Simulation summary

crystal & space group & case & method & remark & effective mass of electrons [m₀] \\
\hline
BaPbCl₄ & P4/mmm, No. 123 & - & GAM & - & 0.48 \\
Lu2ScNbO7 & Cm & on the lattice of Lu2AlNbO7 & SCAN & doubtful & 2.79 \\